Simulation summary

compound  space group  case  method  remark  ionization potential [eV]
cubic SiAs4Se8(311) surface  F-43m  terminated by half a plane of Se over Si and 2 As, from the bulk band edges  r²SCAN+rVV10  -  5.27
monoclinic LaCsP4O12(001) surface  P21  terminated by O (out of PO) over P (out of PO) and O, from the bulk band edges  DFT-HSE06  -  9.40
cubic antiperovskite PbCa3O(110) surface  -  terminated by half a plane of Ca over CaPbO, from the bulk band edges  DFT-r2SCAN  -  1.80
orthorhombic Gd5La3O12(111) surface  I212121  terminated by 2 O over O, from the bulk band edges  DFT-HSE06  -  6.26
Cu2CrS4  P-42m  (001) surface, ending in 2 S over Cu2Cr, from the bulk band edges  DFT-HSE06  -  5.98
monoclinic Al2Ba3Se6(001) surface  C2/c  terminated by Ba over Se, from the bulk band edges  r²SCAN+rVV10  -  5.15
Ba3GdInS6  R-3c  (10-11) surface, ending in half a plane of In over S, from the bulk band edges  DFT-HSE06  -  6.17
tetragonal NpP4S12(110) surface  I41/a  terminated by S over 2 S, S, P, P and S, from the bulk band edges  DFT-HSE06  -  7.12
α-sodium aluminum hexahydride(010) surface  -  terminated by H over H and NaH, from the bulk band edges  DFT-HSE06  -  5.77
MnSiF6  R-3  (10-14) surface, ending in F over F and MnSiF2, from the bulk band edges  r²SCAN+U  -  8.50
orthorhombic Sc2GeS4(001) surface  Pnma  terminated by S over Ge, from the bulk band edges  DFT-HSE06  -  6.11
Gd4Zr3O12  P-1  (1-20) surface, ending in O over O and 2 O, from the bulk band edges  DFT-r2SCAN  -  6.25
Cu2GaAlTe4  I-4  (001) surface, ending in Cu (out of CuGa) over 2 Te, from the bulk band edges  r²SCAN+rVV10  -  5.67
cubic Bi4Au3Nd3(211) surface  I-43d  terminated by Bi over Nd, from the bulk band edges  r²SCAN+rVV10  4f levels left out  4.27
rhombohedral CaNiC2O6(0001) surface  R-3  terminated by half a plane of Ni over CO3, from the bulk band edges  r²SCAN+U  -  6.69
monoclinic LiGaBr4 (lithium tetrabromogallate)  P21/c  (010) face, terminated by 2 Br (out of GaBr3) over GaBr (out of GaBr3), Br, Li, Li, Br and GaBr3, from the bulk band edges  r²SCAN+rVV10  -  7.56